Relaxed structures from a DFT study of these cases:
- an N dangling bond (backed by two Si) with Se in place of the N near the interface of nitrided SiO2 on Si(110)
- an N dangling bond (backed by two Si) near the interface of nitrided SiO2 on Si(110)

They can include metastable forms and reference structures, such as a clean host or a free molecule. Learned potentials proposed many of the starting structures, and made any amorphous part.

A periodic cell (H3N7O68SeSi155, charge +2), relaxed in r2SCAN:
234
Lattice="10.8886 0 0 0 11.5491 0 -0.726 -0.4287 31.4864" pbc="T T T"
O 5.28 3.272 0.044
Si 1.317 7.774 0.523
Si 2.587 5.669 0.67
Si 7.818 5.462 0.822
Si 7.776 1.741 0.864
Si 6.596 7.485 0.889
Si 2.809 9.531 0.887
Si 6.534 11.326 0.9
Si 7.925 9.417 0.996
Si 1.046 3.937 1.122
Si 1.148 11.259 1.128
Si 6.429 3.586 1.182
Si 2.138 1.826 1.282
Si 10.725 7.564 2.57
Si 9.303 1.754 2.715
Si 3.823 5.707 2.747
Si 9.246 5.675 2.733
Si 3.829 1.789 2.916
Si 5.285 7.533 2.852
Si 9.265 9.42 2.912
Si 3.943 9.472 2.904
Si 5.223 11.404 2.857
Si 10.564 3.741 2.962
Si 5.117 3.753 3.042
Si 10.615 11.326 2.963
Si 1.09 7.56 4.624
Si 7.958 1.788 4.69
Si 2.465 5.653 4.684
Si 7.959 5.658 4.732
Si 2.479 9.458 4.742
Si 2.471 1.769 4.826
Si 1.121 3.717 4.797
Si 6.6 3.732 4.831
Si 6.571 7.551 4.8
Si 7.923 9.457 4.819
Si 1.123 11.396 4.833
Si 6.598 11.426 4.761
Si 9.299 1.795 6.647
Si 3.832 5.638 6.63
Si 10.662 7.566 6.613
Si 3.864 1.79 6.722
Si 5.222 3.718 6.724
Si 10.66 3.713 6.712
Si 9.304 5.649 6.668
Si 5.201 7.546 6.696
Si 3.846 9.484 6.669
Si 9.293 9.49 6.724
Si 5.223 11.402 6.686
Si 10.654 11.405 6.736
Si 2.507 1.783 8.646
Si 7.939 1.782 8.585
Si 1.137 3.715 8.613
Si 6.582 3.723 8.626
Si 2.492 5.635 8.569
Si 7.947 5.641 8.604
Si 1.129 7.571 8.558
Si 6.571 7.565 8.611
Si 2.5 9.484 8.6
Si 7.939 9.479 8.643
Si 1.137 11.418 8.638
Si 6.574 11.412 8.624
Si 9.306 1.791 10.511
Si -0.218 3.709 10.526
Si 5.223 3.716 10.537
Si 3.851 5.648 10.495
Si 9.309 5.648 10.533
Si -0.213 7.567 10.513
Si 5.218 7.563 10.528
Si 3.853 9.495 10.528
Si -0.217 -0.141 10.556
Si 5.224 -0.143 10.566
Si 3.866 1.794 10.571
Si 9.303 9.495 10.565
Si 7.944 1.777 12.434
Si 1.144 3.714 12.437
Si 6.592 3.717 12.436
Si 2.503 5.643 12.424
Si 1.139 7.579 12.45
Si 6.584 7.58 12.441
Si 1.144 -0.126 12.473
Si 6.584 -0.13 12.501
Si 2.516 1.779 12.505
Si 7.946 5.647 12.463
Si 2.512 9.495 12.46
Si 7.955 9.488 12.5
Si -0.277 3.701 14.304
Si 5.216 3.694 14.332
Si 3.904 5.651 14.314
Si -0.219 -0.133 14.386
Si 9.275 1.772 14.367
Si 9.299 5.659 14.399
Si -0.211 7.574 14.394
Si 5.249 7.589 14.365
Si 3.901 9.532 14.366
Si 9.318 9.51 14.429
Si 5.284 -0.133 14.483
Si 3.866 1.771 14.451
Si 1.097 3.726 16.163
Si 6.577 3.691 16.216
Si 2.489 5.604 16.165
Si 1.268 7.605 16.226
Si 6.678 7.63 16.236
Si 1.066 -0.142 16.349
Si 2.412 1.794 16.33
Si 7.949 1.782 16.318
Si 7.912 5.63 16.315
Si 2.547 9.556 16.268
Si 8.076 9.505 16.436
Si 6.606 -0.166 16.487
Si 3.913 5.641 17.983
Si 5.231 7.558 18.022
Si 5.237 3.716 18.109
Si -0.164 3.769 18.103
Si 9.419 5.706 18.1
Si 9.312 1.872 18.225
Si 0.012 7.49 18.163
Si -0.264 -0.075 18.336
Si 3.727 1.799 18.263
Si 3.788 9.386 18.259
Si 5.089 -0.098 18.366
Si 9.477 9.37 18.398
O 0.951 3.991 19.306
O 6.335 4.035 19.323
H 8.44 1.924 19.432
O 3.204 5.823 19.449
O 2.753 8.89 19.445
O 5.961 7.454 19.48
O 0.724 0.238 19.605
O 9.057 5.932 19.712
N 0.653 7.088 19.771
O 8.62 9.002 19.753
O 5.63 0.424 19.877
N 3.156 1.418 19.91
Si 1.849 8.072 20.549
Si 1.649 1.056 20.645
Si 10.28 6.338 20.751
Si 4.615 1.303 20.854
Si 1.047 3.924 20.938
Si 6.008 4.052 20.927
O 4.952 2.86 21.114
Si 3.447 5.687 21.055
Si 5.92 7.143 21.067
O 0.879 2.35 21.269
N 5.191 5.558 21.342
Si 8.546 8.459 21.294
O 1.1 9.256 21.369
O 2.512 4.423 21.459
O 7.429 7.319 21.538
N -0.227 4.884 21.599
O 7.346 3.566 21.709
N 2.824 7.173 21.702
O 9.844 7.576 21.709
O 1.983 0.13 21.906
O 5.139 8.325 21.857
O 8.306 9.78 22.158
O 4.663 0.664 22.321
O 8.264 0.911 22.338
Si 1.694 10.229 22.513
Si 7.824 2.43 22.8
Si 3.812 8.161 22.773
O 3.079 9.573 23.025
Si 8.051 11.027 23.132
Si 10.014 4.513 23.173
O 9.192 3.106 23.371
O 8.984 5.668 23.632
Si 5.526 0.761 23.693
O 6.491 2.109 23.73
O 0.642 10.392 23.688
O 6.536 11.04 23.715
O 0.487 4.494 24.061
O 4.25 7.639 24.239
O 9.04 10.829 24.384
O 6.767 6.891 24.481
O 4.446 0.676 24.897
Si 8.164 6.19 24.933
Si -0.345 10.616 24.917
Si 5.354 7.026 25.258
Si 0.946 5.188 25.439
O 0.812 6.824 25.422
O 4.818 5.566 25.629
O 9.064 7.324 25.645
O 0.032 0.428 25.715
O 2.412 4.622 25.839
H 7.869 5.075 25.842
O -0.189 9.319 25.886
Si -0.359 7.727 26.157
Si 4.154 -0.053 26.31
O 5.01 10.153 26.39
O -0.207 4.741 26.49
Si 3.863 4.731 26.588
O 2.614 11.047 26.613
O 5.581 7.748 26.7
O 4.737 3.374 26.816
Si -0.41 0.798 27.223
O 8.98 0.184 27.4
O 4.685 0.892 27.504
O -0.367 2.37 27.54
Si 5.669 9.163 27.467
O 7.201 9.651 27.662
O -0.297 7.426 27.754
Si -0.147 3.931 27.867
O 3.589 5.414 28.043
Si 1.925 10.676 28.048
Si 4.912 2.366 28.07
O 0.634 0.071 28.228
O 1.491 9.149 28.339
Si 8.234 10.666 28.355
O 1.295 4.214 28.536
O 9.616 4.526 28.871
Si 0.681 7.882 28.95
O 4.902 9.137 28.927
O 6.252 2.312 28.989
O 3.747 2.885 29.046
O 9.383 9.761 29.042
Si 2.37 5.288 29.104
O 3.052 10.962 29.177
O 1.773 6.755 29.286
O 7.446 -0.019 29.48
O 8.661 2.356 29.832
Si 7.292 1.515 29.972
Si 4.015 9.981 30.016
Si 9.068 3.867 30.231
N -0.111 8.032 30.499
Se 1.715 1.582 30.558
Si 3.321 3.126 30.567
Si 9.662 9.34 30.566
N 2.763 4.75 30.71
O 7.887 4.778 30.874
O 3.082 9.103 31.04
O 4.952 10.894 30.974
H 4.944 7.122 31.21
O 8.265 8.906 31.236
O -0.666 3.723 31.332
O -0.6 10.644 31.324

A periodic cell (H3N7O68SeSi155), relaxed in r2SCAN:
234
Lattice="10.8886 0 0 0 11.5491 0 -0.726 -0.4287 31.4864" pbc="T T T"
Si 1.289 7.758 0.589
Si 2.45 5.641 0.685
Si 7.715 1.737 0.79
Si 2.838 9.468 0.897
Si 6.537 11.288 0.94
Si 1.036 3.772 1.034
Si 8.1 5.546 1.026
Si 6.723 7.461 0.964
Si 7.979 9.443 1.084
Si 1.269 11.286 1.095
Si 6.634 3.742 1.216
Si 2.313 1.833 1.264
Si 9.308 1.743 2.661
Si 3.783 5.671 2.735
Si 10.812 7.609 2.673
Si 5.292 7.489 2.847
Si 10.624 3.707 2.937
Si 9.424 5.704 2.912
Si 3.969 9.435 2.916
Si 5.212 11.397 2.879
Si 10.711 11.374 2.942
Si 3.829 1.763 3.029
Si 5.127 3.732 2.967
Si 9.36 9.455 2.955
Si 7.972 1.78 4.655
Si 2.488 5.638 4.712
Si 1.161 7.573 4.699
Si 1.15 3.692 4.809
Si 6.61 3.722 4.788
Si 7.981 5.655 4.787
Si 6.595 7.533 4.798
Si 2.526 9.473 4.777
Si 7.948 9.46 4.824
Si 6.617 11.412 4.763
Si 2.503 1.774 4.928
Si 1.161 11.4 4.859
Si 9.308 1.786 6.631
Si 3.866 5.626 6.643
Si 10.676 7.564 6.645
Si 5.254 3.715 6.714
Si 10.672 3.707 6.71
Si 9.324 5.635 6.712
Si 5.223 7.55 6.698
Si 3.883 9.486 6.697
Si 9.304 9.476 6.739
Si 5.255 11.405 6.705
Si 10.659 11.402 6.737
Si 3.902 1.783 6.789
Si 7.953 1.784 8.577
Si 1.151 3.704 8.617
Si 6.602 3.715 8.627
Si 2.503 5.632 8.571
Si 7.959 5.641 8.632
Si 1.148 7.561 8.579
Si 6.587 7.554 8.617
Si 2.505 9.489 8.606
Si 1.144 11.411 8.643
Si 6.596 11.406 8.64
Si 2.514 1.782 8.681
Si 7.947 9.477 8.656
Si 9.314 1.783 10.507
Si -0.214 3.707 10.524
Si 5.224 3.714 10.53
Si 3.857 5.636 10.497
Si -0.21 7.566 10.522
Si 5.214 7.562 10.519
Si 3.859 9.487 10.529
Si -0.218 -0.139 10.554
Si 5.225 -0.142 10.57
Si 3.871 1.784 10.596
Si 9.32 5.639 10.553
Si 9.312 9.485 10.572
Si 7.937 1.776 12.422
Si 1.142 3.703 12.44
Si 6.59 3.706 12.434
Si 2.495 5.641 12.415
Si 6.581 7.572 12.428
Si 1.141 -0.136 12.472
Si 6.582 -0.138 12.504
Si 2.509 1.776 12.517
Si 7.937 5.647 12.466
Si 1.138 7.569 12.454
Si 2.504 9.496 12.453
Si 7.946 9.489 12.497
Si -0.295 3.698 14.294
Si 5.199 3.691 14.322
Si 3.893 5.64 14.301
Si 5.228 7.589 14.337
Si -0.232 -0.137 14.378
Si 9.267 1.758 14.356
Si 9.289 5.645 14.397
Si -0.231 7.573 14.385
Si 3.89 9.524 14.354
Si 9.307 9.5 14.426
Si 5.269 -0.135 14.481
Si 3.857 1.761 14.46
Si 2.462 5.603 16.14
Si 1.08 3.715 16.152
Si 6.552 3.675 16.213
Si 1.249 7.595 16.215
Si 6.657 7.622 16.2
Si 1.059 -0.155 16.339
Si 2.389 1.794 16.33
Si 7.921 1.779 16.296
Si 7.872 5.627 16.295
Si 2.533 9.549 16.255
Si 8.042 9.508 16.422
Si 6.585 -0.175 16.49
Si 3.898 5.618 17.943
Si 5.206 7.535 17.978
Si 5.192 3.691 18.1
Si -0.205 3.778 18.075
Si 9.372 5.697 18.076
Si -0.051 7.492 18.122
Si 9.29 1.868 18.196
Si 3.784 9.365 18.239
Si -0.295 -0.073 18.309
Si 3.702 1.766 18.266
Si 5.055 -0.108 18.372
Si 9.444 9.376 18.378
O 0.903 3.998 19.292
O 6.286 3.986 19.334
H 8.423 1.928 19.408
O 3.165 5.821 19.403
O 6.009 7.368 19.402
O 2.692 8.901 19.398
O 0.676 0.246 19.598
O 9.004 5.932 19.695
N 0.594 7.079 19.733
O 8.585 9.035 19.75
O 5.585 0.402 19.906
N 3.112 1.404 19.931
Si 1.781 8.079 20.482
Si 1.591 1.067 20.639
Si 10.231 6.338 20.721
Si 4.567 1.283 20.873
Si 0.996 3.935 20.917
Si 5.944 4.037 20.928
Si 3.395 5.694 21.003
Si 5.899 7.13 20.992
O 4.901 2.841 21.157
O 0.823 2.366 21.26
N 5.142 5.562 21.313
Si 8.518 8.473 21.278
O 1.034 9.267 21.309
O 2.463 4.438 21.436
O 7.38 7.353 21.535
N -0.275 4.891 21.593
N 2.754 7.181 21.631
O 7.275 3.576 21.745
O 9.804 7.573 21.689
O 5.077 8.343 21.695
O 1.855 0.16 21.935
O 8.324 9.784 22.178
O 4.619 0.64 22.348
O 8.219 0.927 22.332
Si 1.631 10.221 22.465
Si 3.761 8.187 22.625
Si 7.767 2.435 22.819
O 3.063 9.61 22.892
Si 8.049 11.041 23.13
Si 9.955 4.537 23.164
O 9.136 3.125 23.384
O 8.902 5.689 23.586
Si 5.492 0.708 23.713
O 0.627 10.265 23.697
O 6.533 11.007 23.716
O 6.447 2.071 23.762
O 0.406 4.554 24.085
O 4.181 7.642 24.078
O 6.714 6.996 24.407
O 9.061 10.91 24.373
O 4.426 0.545 24.923
Si 8.074 6.236 24.868
Si -0.34 10.605 24.916
Si 5.301 7.227 25.156
Si 0.907 5.226 25.462
O 0.713 6.852 25.494
O 8.977 7.345 25.606
O 0.147 0.397 25.697
O 2.433 4.763 25.759
H 7.741 5.123 25.767
O 4.836 5.832 25.765
O -0.277 9.332 25.926
Si -0.476 7.745 26.197
Si 4.025 0.021 26.405
O 5.442 8.256 26.389
O -0.156 4.679 26.556
Si 3.835 4.92 26.593
O 2.7 10.624 26.584
O 4.732 3.568 26.782
O 5.292 10.783 26.997
Si -0.292 0.72 27.224
O 9.107 0.072 27.354
O 3.765 1.294 27.358
Si 5.756 9.338 27.531
O -0.366 2.281 27.583
O 7.353 9.518 27.72
O -0.517 7.444 27.789
Si -0.067 3.829 27.911
Si 4.659 2.475 27.977
O 3.467 5.597 28.026
Si 1.969 10.463 28.053
O 0.791 0.008 28.198
O 1.422 8.986 28.387
Si 8.348 10.616 28.358
O 1.419 3.99 28.501
O 5.957 1.88 28.742
O 4.997 8.95 28.937
O 9.791 4.488 28.974
Si 0.508 7.784 28.993
O 3.867 3.302 29.091
Si 2.316 5.201 29.11
O 9.499 9.765 29.091
O 3.122 10.717 29.162
O 1.447 6.528 29.27
O 7.566 -0.022 29.438
O 8.234 2.61 29.612
Si 7.113 1.478 29.844
Si 4.092 9.766 30.035
Si 9.099 3.801 30.258
N -0.174 8.004 30.58
Si 9.681 9.369 30.636
Si 3.673 3.414 30.677
N 2.693 4.805 30.761
Se 2.927 1.347 30.955
O 5.079 10.645 30.959
O 8.234 4.88 31.104
O 3.139 8.921 31.061
O -0.658 3.135 31.202
H 5.173 7.027 31.209
O 5.124 3.683 31.294
O 8.244 9.016 31.256
O -0.544 10.67 31.347

A periodic cell (H3N7O68SeSi155), relaxed in HSE06:
234
Lattice="10.8886 0 0 0 11.5491 0 -0.726 -0.4287 31.4864" pbc="T T T"
Si 1.306 7.77 0.599
Si 2.467 5.652 0.708
Si 7.697 1.748 0.8
Si 2.851 9.48 0.908
Si 1.049 3.793 1.028
Si 8.117 5.564 1.036
Si 6.745 7.48 0.987
Si 6.541 11.289 0.958
Si 8 9.457 1.117
Si 1.288 11.299 1.091
Si 6.636 3.772 1.194
Si 2.323 1.85 1.273
Si 9.309 1.752 2.657
Si 3.797 5.685 2.748
Si -0.058 7.619 2.682
Si 10.639 3.705 2.935
Si 9.448 5.711 2.915
Si 5.306 7.502 2.859
Si 3.981 9.445 2.927
Si 5.207 11.415 2.889
Si 10.729 11.395 2.941
Si 5.127 3.739 2.951
Si 9.387 9.468 2.975
Si 3.816 1.779 3.056
Si 7.981 1.791 4.653
Si 2.498 5.646 4.718
Si 1.174 7.581 4.706
Si 1.161 3.699 4.812
Si 6.617 3.732 4.772
Si 7.996 5.66 4.782
Si 6.613 7.542 4.803
Si 2.535 9.484 4.782
Si 7.96 9.474 4.831
Si 6.625 11.424 4.764
Si 1.172 11.413 4.863
Si 2.511 1.784 4.959
Si 9.317 1.796 6.625
Si 3.88 5.633 6.642
Si 10.683 7.572 6.644
Si 5.269 3.725 6.705
Si 10.68 3.716 6.708
Si 9.333 5.643 6.71
Si 5.236 7.558 6.697
Si 3.897 9.495 6.695
Si 9.314 9.486 6.743
Si 5.267 11.414 6.705
Si 10.667 11.411 6.735
Si 3.92 1.794 6.804
Si 7.964 1.792 8.569
Si 1.163 3.712 8.611
Si 6.615 3.724 8.618
Si 2.515 5.64 8.564
Si 7.97 5.649 8.628
Si 1.159 7.569 8.573
Si 6.599 7.562 8.614
Si 2.516 9.496 8.6
Si 1.158 11.419 8.637
Si 6.609 11.413 8.637
Si 2.525 1.791 8.685
Si 7.958 9.485 8.656
Si -0.205 -0.133 10.545
Si 9.328 1.79 10.495
Si -0.201 3.714 10.516
Si 5.235 3.721 10.519
Si 3.869 5.642 10.488
Si 9.333 5.646 10.545
Si -0.197 7.572 10.514
Si 5.225 7.569 10.512
Si 3.87 9.494 10.521
Si 5.236 -0.136 10.562
Si 3.884 1.791 10.594
Si 9.326 9.491 10.566
Si 7.949 1.782 12.405
Si 1.156 3.708 12.429
Si 6.604 3.712 12.419
Si 2.507 5.646 12.404
Si 1.151 7.574 12.444
Si 6.595 7.577 12.417
Si 2.515 9.501 12.441
Si 1.155 -0.13 12.46
Si 6.596 -0.134 12.491
Si 2.521 1.782 12.509
Si 7.949 5.652 12.454
Si 7.959 9.494 12.486
Si 9.279 1.762 14.335
Si -0.282 3.702 14.281
Si 5.214 3.697 14.306
Si 3.909 5.645 14.284
Si 5.242 7.593 14.323
Si 3.904 9.528 14.338
Si -0.221 -0.133 14.361
Si 3.873 1.765 14.446
Si 9.302 5.649 14.382
Si -0.219 7.577 14.371
Si 9.32 9.505 14.41
Si 5.283 -0.132 14.465
Si 1.099 3.717 16.134
Si 2.476 5.606 16.119
Si 6.567 3.679 16.194
Si 1.263 7.597 16.195
Si 6.672 7.626 16.183
Si 2.542 9.553 16.232
Si 1.073 -0.149 16.317
Si 2.404 1.797 16.308
Si 7.931 1.78 16.268
Si 7.887 5.631 16.277
Si 8.055 9.512 16.403
Si 6.596 -0.173 16.47
Si 3.913 5.617 17.92
Si 5.212 7.538 17.954
Si 5.204 3.687 18.078
Si -0.193 3.778 18.051
Si 9.396 5.702 18.053
Si -0.033 7.497 18.108
Si 3.715 1.763 18.245
Si 9.303 1.869 18.16
Si 3.79 9.366 18.213
Si -0.279 -0.066 18.285
Si 5.062 -0.109 18.347
Si 9.461 9.381 18.353
O 0.892 3.992 19.285
O 6.293 3.978 19.312
H 8.44 1.927 19.371
O 3.179 5.817 19.378
O 6 7.381 19.383
O 2.706 8.901 19.376
O 0.679 0.264 19.578
O 9.034 5.925 19.67
N 0.612 7.085 19.716
O 8.603 9.043 19.723
O 5.588 0.394 19.88
N 3.124 1.397 19.904
Si 1.804 8.079 20.464
Si 1.607 1.067 20.619
Si 10.248 6.34 20.701
Si 4.578 1.278 20.847
Si 1.007 3.936 20.905
Si 5.951 4.03 20.902
Si 3.411 5.693 20.976
Si 5.907 7.129 20.968
O 4.905 2.837 21.123
Si 8.526 8.478 21.247
O 0.854 2.367 21.252
N 5.155 5.558 21.283
O 1.061 9.258 21.303
O 2.473 4.446 21.412
O 7.391 7.357 21.498
N -0.258 4.9 21.587
N 2.779 7.179 21.607
O 7.274 3.564 21.726
O 9.809 7.576 21.66
O 5.095 8.334 21.689
O 1.882 0.147 21.902
O 8.327 9.789 22.144
O 4.643 0.646 22.326
O 8.236 0.931 22.32
Si 1.657 10.217 22.453
Si 3.781 8.175 22.615
Si 7.776 2.435 22.803
O 3.081 9.595 22.887
Si 8.065 11.041 23.105
Si 9.972 4.541 23.156
O 9.14 3.136 23.361
O 8.931 5.693 23.601
Si 5.51 0.708 23.695
O 6.463 2.069 23.749
O 0.661 10.284 23.687
O 6.554 11.012 23.696
O 0.423 4.539 24.076
O 4.207 7.625 24.064
O 9.085 10.894 24.338
O 6.729 6.963 24.436
O 4.444 0.535 24.903
Si 8.092 6.207 24.888
Si -0.325 10.591 24.897
Si 5.311 7.219 25.162
Si 0.916 5.201 25.46
O 0.722 6.824 25.495
O 0.144 0.376 25.699
O 8.987 7.302 25.654
O 2.438 4.741 25.778
H 7.759 5.074 25.762
O 4.817 5.846 25.793
O -0.267 9.303 25.883
Si -0.456 7.726 26.198
Si 4.05 0.025 26.391
O 5.456 8.262 26.38
O -0.155 4.65 26.54
Si 3.832 4.918 26.617
O 2.725 10.637 26.608
O 4.753 3.589 26.826
O 5.313 10.782 26.977
Si -0.291 0.707 27.223
O 3.805 1.301 27.335
O 9.117 0.048 27.358
Si 5.754 9.339 27.527
O -0.373 2.268 27.581
O -0.463 7.46 27.795
O 7.344 9.517 27.752
Si -0.09 3.82 27.905
Si 4.662 2.478 28
O 3.453 5.576 28.052
Si 1.995 10.489 28.076
O 0.804 0.02 28.199
O 1.453 9.012 28.418
Si 8.347 10.614 28.374
O 1.376 4.007 28.53
O 5.955 1.905 28.783
O 9.749 4.485 28.942
O 4.965 8.96 28.916
Si 0.541 7.804 29.011
O 3.807 3.252 29.108
Si 2.3 5.194 29.134
O 9.491 9.761 29.113
O 3.131 10.763 29.198
O 1.474 6.545 29.308
O 7.576 -0.002 29.438
O 8.235 2.617 29.657
Si 7.117 1.486 29.868
Si 4.094 9.774 30.039
Si 9.096 3.828 30.259
N -0.156 8.013 30.593
Si 3.718 3.439 30.696
Si 9.694 9.373 30.653
N 2.689 4.788 30.779
O 5.12 10.597 30.967
O 8.243 4.908 31.109
O 3.138 8.94 31.068
Se 3.209 1.341 31.196
O -0.634 3.193 31.188
H 5.202 7.057 31.229
O 5.182 3.776 31.252
O 8.269 9.023 31.295
O -0.523 10.675 31.349
